First-principles data

BiSbSeTe2 (C2/m), two-dimensional crystal, 1-layer by r2SCAN+D3(BJ) => electron affinity 4.35 eV